| Compound | Symmetry | Case | Method | Remark | Result |
|---|---|---|---|---|---|
| Nb2W3 | I4/mmm | neutral W vacancy (next to 4 Nb and 4 W), 25-atom cell | LDA | - | D(E) averaged from about 0.4 eV below to about 0.4 eV above E_F 0.686 states/eV per atom |
| gamma-P₃N₅ | - | Ge substituting for P (4-fold site), 1 in 12 | r²SCAN+rVV10 | doubtful: it includes the strain energy of another functional's geometry | energy of substitution 4.05 eV |